DFT results

| Crystal | Space group | System | Functional | Remark | Result |
|---|---|---|---|---|---|
| gas-phase reaction SnH3(tBu) → SnH4 + Me2C=CH2 | - | - | transition-state theory on ωB97M-V//PBE0-D3(BJ) | not checked against measurements | log10 k∞ (s⁻¹) at 200 °C -24.5; log10 k∞ (s⁻¹) at 300 °C -17.8; log10 k∞ (s⁻¹) at 400 °C -13.1 |
| the intermediate in the aqueous oxidation of the Ge-Ge bond of GeH(OH)2-GeH3 (a cluster model of germanium) by HO2⁻ | - | 3 further explicit waters, etchant at 1 mol/L, multistep oxidation; at this point: adduct | ωB97M-V/SMD//B3LYP-D4 | - | Wiberg bond order between the central Ge and the leaving Ge 0.90; IAO charge on the central Ge atom 1.04 e; leaving-germanium IAO charge 0.21 e |
| NH2/NH-terminated β-Si3N4(10-10) with 4.5 NH2 nm⁻² and 4.5 NH nm⁻² | - | Cl atom (no bond to the surface; accepting 3 H bonds from N) of reacted HCl (split into Cl (with no bond to the surface) and H (on N)), 0.76 nm⁻² coverage | HSE06 ΔSCF on r²SCAN+rVV10 geometries | its lab check passed, but had no case like this; other products may be lower | BE(Cl 2p3/2) relative to E_vac of the surface prior to adsorption (single-line experimental calibration) 201.32 eV |
| 3C-SiC | F-43m | O on C's site next to a vacancy of Si, 3C polytype, charge 0, spin 1, about C3v symmetry, nucleus: Si with 4 C at 1.88 to 1.89 Å, 4.66 Å from the atom with the most spin, mean of 6 alike | r²SCAN on HSE06 geometries | the isotropic part lacks core polarization | ²⁹Si isotropic hf coupling (A_xx + A_yy + A_zz)/3 -1.94 MHz; anisotropic ²⁹Si hyperfine constant b (A∥ = a + 2b) -0.47 MHz |